Calculated properties

crystal; system; functional; remark; result
(101)-oriented α-cristobalite SiO2 with a single-silanol surface concentration of 4.9 × 10¹⁴ cm⁻²; "N atom (in C5H12CuNO; bonded to 3 C and Cu) of the adsorbed product of the step O-H* + Cu(dmap)2 → O-Cu(dmap)* + Hdmap (dmap = 1-dimethylamino-2-propoxo), surface coverage 0.61 nm⁻²"; r2SCAN+rVV10; the product may have lower forms; "minimum N–C bond length 1.47 Å; distance from N to its farthest bonded C neighbor 1.48 Å; d(N–Cu) 2.04 Å; height relative to the topmost heavy atom of the surface before adsorption 1.8 Å"
adsorbate-free Co(0001); "N atom (in C2H5N; bonded to 2 C, and to 2 Co of the surface) of the adsorbed product of the step NMe2* → MeN=CH2* + H* (earlier: NMe2 is adsorbed alone), surface coverage 1.19 nm⁻²"; r2SCAN+rVV10; the product may have lower forms; "minimum N–C bond length 1.39 Å; distance from N to its farthest bonded C neighbor 1.46 Å; min. N-Co bond length (to surface) 1.95 Å; longest N–Co bond length to the surface 2.01 Å; height relative to the topmost heavy atom of the surface before adsorption 1.7 Å"
hydroxylated m-ZrO2(-111) slab with 4.5 bridge-bonded OH per nm² of surface; "N atom (bonded to 3 C; one of 2 alike) of intact adsorbed 1,3-dimethylimidazol-2-ylidene, surface coverage 0.75 nm⁻²"; r2SCAN+rVV10; a bond of the surface opens; "minimum N–C bond length 1.36 Å; distance from N to its farthest bonded C neighbor 1.46 Å; height relative to the topmost heavy atom of the surface before adsorption 2.1 Å"